{"compound": "clean c-TaN(100), distorted", "system": "bis(acetylacetonato)dioxomolybdenum adsorbed, cell footprint 1.54 nm²", "method": "transition-state theory on optB88-vdW//r2SCAN+rVV10", "remark": "not checked against measurements; a structure isn't fully relaxed; crowded by its periodic images; its electronic state is in doubt; the adsorbed molecule has a nearly broken bond; the ideal slab's distortion is peculiar to this cell", "Arrhenius activation energy of molecular desorption at 250 °C [eV]": 7.48, "log10 of the molecular desorption rate constant in s⁻¹ at 150 °C": -65.4, "log10 of the molecular desorption rate constant in s⁻¹ at 250 °C": -48.4, "log10 of the molecular desorption rate constant in s⁻¹ at 350 °C": -36.8, "log10 of the molecular desorption rate constant in s⁻¹ at 450 °C": -28.5}
{"compound": "Cu(100), with half a layer of Cl in fourfold hollows (c(2×2))", "system": "reaction Mo(CO)6 → Mo(CO)5* + CO* (and then CO leaves to the gas), 1.01 nm² cell", "method": "RPBE//r2SCAN+rVV10", "remark": "not checked against measurements", "E(adsorbed products) − E(separated reactants) [eV]": 1.67, "net reaction energy with reactants and products at infinite separation [eV]": 1.55, "desorption energy E_des of the gas-phase product [eV]": -0.12}
{"compound": "amorphous MoO3 with 4.1 OH per nm² (a model of molybdenum's native oxide), carrying the product of O-H* + Ru(C6H6)(chd) → O-Ru(C6H6)(chd·H)*", "system": "reaction Ru(C6H6)(chd·H)* + H2 → Ru(chd·H)(H2)* + C6H6, 1.46 nm² cell", "method": "optB88-vdW//r2SCAN+rVV10", "remark": "not checked against measurements; one patch of a glass that a learned potential made; the precursor's own reaction is doubtful", "net reaction energy with reactants and products at infinite separation [eV]": 0.87}
{"compound": "bare TiN(100) surface", "system": "reaction [C4H7O2]* + Ru(tmm)(CO)3 → [C4H7O2]Ru(tmm)(CO)2* + CO (Ru(tmm)(CO)3 = tricarbonyl(trimethylenemethane)ruthenium) at a full inhibitor layer of butanoic acid (bound by nPrCOOH → C4H7O2* + ½ H2; 5.6 per nm²), cell footprint 1.78 nm²", "method": "optB88-vdW//r2SCAN+rVV10", "remark": "not checked against measurements; from a constrained structure, not a true saddle", "transition-state energy relative to the separated reactants [eV]": 6.92}